Q: What does r2SCAN give for monoclinic In2Pt2Pd5 in C2/m?
A: The In 5p electron count per atom (filled states) is 2.0 and the occupied In 5p band center relative to the Fermi level is -4.08 eV.

Q: What does r2SCAN give for tetragonal Zn2PdCo in P4/mmm?
A: The average Co Bader charge is -0.04 e, the average Pd Bader charge is -0.48 e and the average Zn Bader charge is 0.26 e.